DFT results

trigonal BaIrGeO6 [No. 149] was studied in PBEsol+SOC, where its magnetic moment equals 0.16 μB per atom.
Within r2SCAN, orthorhombic MoCu3S4 [No. 44] is found to have a magnetic moment of 0.06 μB per atom.
tetragonal NpRh2Ge2 [No. 139] (+4.5% uniaxial strain along [001], other dimensions held) was studied in PBEsol, where its magnetic moment equals 0.85 μB per atom.
monoclinic Mg2Mn4Se4TeS [No. 8] was studied in HSE06, where its magnetic moment equals 1.67 μB per atom.
orthorhombic MnFeCo3Ni3 [No. 66] was studied in PBEsol, where its magnetic moment equals 1.37 μB per atom.
tetragonal AgMnZnAsTe4 [No. 82] was studied in PBEsol, where its magnetic moment equals 0.62 μB per atom.
Within r2SCAN, LaCoGe [P4/nmm] (-2.25% biaxial strain in the (001) plane) (remark: doubtful: it relaxed to a cell whose proportions differ from the given one's by over 8%) is found to have a magnetic moment of 0.29 μB per atom.
Within rMS-RPBEl, rhombohedral ZnCuSn2O6 [No. 146] is found to have a magnetic moment of 0.10 μB per atom.